compound	system	theory	length of the new O-Mg bond in the product [Å]	length of the new H-O bond in the product [Å]
clean MgO(100) slab	ligand transfer O* + Hacac → O-H* + acac*, which hands acac to a top Mg atom (originally bonded to 5 O), lateral cell area of 1.41 nm²	r²SCAN+rVV10	2.11	0.99